Calculated properties

AuScSr2S6 (space group Fm-3m) by DFT-PBEsol => theoretical band gap 0.00 eV
GaAlAg4 (space group Pmc2_1) by HSEsol => theoretical band gap 0.00 eV
Ti2TaFe (space group P4/mmm) by MS1 => theoretical band gap 0.00 eV
DyAgCu4 (space group F-43m), +2% biaxial strain in the (111) plane by DFT-HSE06 => theoretical band gap 0.00 eV
ZnHg3S2Te2 (space group P3m1) by DFT-HSE06 (remark: doubtful: the run may have ended in a false, metastable or unconverged electronic or spin state) => theoretical band gap 0.16 eV
Hf3Cd2O8 (space group C2/m) by DFT-HSE06 => theoretical band gap 4.71 eV
KCl2 (space group Fm-3m) by DFT-r2SCAN => theoretical band gap 0.00 eV
SnAgAs (space group R-3m) by SCAN => theoretical band gap 0.00 eV
LaPdIn4Ga2 (space group P4/mmm) by LAK => theoretical band gap 0.00 eV
PdTe5 (space group C2/m), +1% (001) biaxial strain by v2-sregTM => theoretical band gap 0.00 eV
InK3F6 (space group I4/m) by DFT-r2SCAN => theoretical band gap 6.23 eV
ilmenite-type TiZnO3, +3% (0001) biaxial strain by mBJ => theoretical band gap 3.93 eV; vs expt.: unstrained TiZnO3 (R-3): band gap = 3.1 eV
Sc2BiSbS6 (space group Cm), on the lattice of Sc2BiSbSe6 by rVV10 => theoretical band gap 1.28 eV
Ag5Pd4 (space group C2/m), +1.5% (001) biaxial strain by DFT-r2SCAN => theoretical band gap 0.00 eV
ScYCs2Se4 (space group P-3m1), fixed Cs2YScS4 cell by DD-PBE0 => theoretical band gap 2.27 eV
Tl2NaKCl8 (space group I-4), -3% axial strain along [100] at fixed cross-section by DD-r2SCANH => theoretical band gap 4.74 eV
Al2Li2GeO6 (space group C2/m) by DFT-HSE06 => theoretical band gap 6.74 eV
BiPd6Te2 (space group I4mm) by DFT (LDA) => theoretical band gap 0.00 eV
Pd4ZrHf3Ge4 (space group Cm), +1% [100] uniaxial strain by DFT-PBEsol => theoretical band gap 0.00 eV
SnCuCl3 (space group Pm) by DD-r2SCANH => theoretical band gap 3.95 eV
GaIn5P5Sb (space group Pmm2) by B3LYP => theoretical band gap 1.04 eV
GaSF (space group Amm2) by B3PW91 => theoretical band gap 3.79 eV
Co3MoW2 (space group Pmm2) by AM05 => theoretical band gap 0.00 eV
PbCdCs2O4 (space group P-1) by DFT-HSE06 => theoretical band gap 2.32 eV
PtNi2Ti (space group P4/mmm), +3% (001) biaxial strain by N12-SX => theoretical band gap 0.00 eV
Sc2TlRbSe4 (space group P-6m2), fixed RbTlSc2S4 cell by HSEsol => theoretical band gap 1.23 eV
Sn2ZnCdK4 (space group C2/m), C2/m-ordered, unlike-pair fraction 33% by PBE0 => theoretical band gap 1.01 eV
WTaN2 (space group P-6m2), -3.6% (0001) biaxial strain by DFT-r2SCAN => theoretical band gap 0.00 eV
AgSb2PSe2 (space group I-4m2) by DFT-HSE06 => theoretical band gap 0.00 eV
PtS2 (space group R-3m) by HSE06+D3 => theoretical band gap 2.04 eV; vs expt.: PtS2 (P-3m1): band gap = 0.95 eV
FeRuZn6 (space group Cmcm), +2.25% shear strain between [010] and [001] by DFT-HSE06 => theoretical band gap 0.00 eV
HgZnCdMgTe4 (space group Pmm2) by PBEsol+D3(BJ) => theoretical band gap 0.98 eV